Simulation summary

[r²SCAN+rVV10] Y₂O₃ glass, reaction Y-O + H2O → Y-OH + H-O of one molecule with one Y-O bond, at one 3.91 Å bond picked for a low transition state, with the attacked Y bonded to 5 O, and the leaving O to 3 Y at angles of 81°, 89° and 136° to the bond, in the product (remark: a learned potential made the glass; other bonds change too; the molecule falls apart with no barrier; the attacked bond doesn't fully break): distance between the attacked Y and the leaving O = 4.06 Å, r(Y_attacked–O_molecule) = 2.35 Å, O(molecule)–H(transferred) distance = 1.31 Å, internuclear distance r from the migrating H to the leaving-group O = 1.11 Å
[r²SCAN+rVV10] Y₂Si₂O₇ glass, reaction Y-O + H2O → Y-OH + H-O of one molecule with one Y-O bond, at one 2.32 Å bond picked for a low transition state, with the attacked Y bonded to 8 O, and the leaving O to 1 Si and 2 Y at angles of 100° and 163° to the bond, with the molecule beside it, before it reacts (remark: a learned potential made the glass; other bonds change too): distance between the attacked Y and the leaving O = 2.31 Å, r(Y_attacked–O_molecule) = 2.43 Å, O(molecule)–H(transferred) distance = 0.98 Å, internuclear distance r from the migrating H to the leaving-group O = 4.34 Å